Formula	Space group	System	Functional	Remark	Highest phonon wavenumber at q = 0 (without LO–TO splitting) [cm-1]
LaYZn2In2	P-3m1	-	DFT-r2SCAN	without LO-TO splitting	187
ZnMg$_2$BeSeTe$_3$	Amm2, No. 38	-	DFT-HSE06	without LO-TO splitting	451
In$_4$GaN$_5$	I-4m2, No. 119	-	DFT-HSE06	without LO-TO splitting	636
Zr4CO	P2/m	-	DFT-PBEsol	without LO-TO splitting	588
Ba2Nb2O7	C2/m	-	DFT-PBEsol	without LO-TO splitting	880
AuCuSc2O4	P-6m2	at 4 GPa	DFT-r2SCAN	without LO-TO splitting	749
Al$_3$CuAu$_2$	P-3m1, No. 164	-	MACE-MPA-0 (machine-learned potential)	without LO-TO splitting	247
HfCs$_2$Br$_2$I$_4$	C2/m, No. 12	-	DFT-PBEsol	without LO-TO splitting	199